DFT results

According to PET-OMat-S (machine-learned potential), Mg2HgZn2Se5 (R3m, #160) (remark: without LO-TO splitting) has a top optical phonon of 312 cm⁻¹.
At the MACE-MPA-0 (machine-learned potential) level, W4GaGe (P4/mmm, #123) (remark: without LO-TO splitting) shows a top optical phonon of 233 cm⁻¹.
According to DFT-r2SCAN, Ti7MnGe4 (C2/m, #12) (biaxially strained by -0.8% in the (001) plane) (remark: without LO-TO splitting) has a top optical phonon of 374 cm⁻¹.
At the DFT-r2SCAN level, Li2MoOF5 (Cm, #8) (remark: without LO-TO splitting) shows a top optical phonon of 984 cm⁻¹.
At the DFT-PBEsol level, Zr3Co4Ge4 (Immm, #71) (biaxially strained by -1.6% in the (001) plane) (remark: without LO-TO splitting) shows a top optical phonon of 323 cm⁻¹.
At the DFT-PBEsol level, TaGa2Al3 (P-4m2) (on the lattice of HfGa2Al3) (remark: without LO-TO splitting) shows a top optical phonon of 312 cm⁻¹.
According to PET-MAD-S 1.6 (machine-learned potential), MgCd3S3Se (P3m1, #156) (remark: without LO-TO splitting) has a top optical phonon of 324 cm⁻¹.
At the MACE-MPA-0+D3(BJ) (machine-learned potential) level, CsKSn2O3 (C2) (remark: without LO-TO splitting) shows a top optical phonon of 579 cm⁻¹.
According to r2SCAN+D3(BJ), bcc SF6 (Im-3m) (at 4 GPa) (remark: without LO-TO splitting) has a top optical phonon of 889 cm⁻¹.
At the DFT-PBEsol level, SrMgZn2Si2 (P-3m1, #164) (remark: without LO-TO splitting) shows a top optical phonon of 306 cm⁻¹.
According to GAM, VPt3 (Pm-3m) (remark: without LO-TO splitting) has a top optical phonon of 207 cm⁻¹.
According to PET-OMat-S (machine-learned potential), Hg2Cd3S2Te3 (R3m, #160) (remark: without LO-TO splitting) has a top optical phonon of 254 cm⁻¹.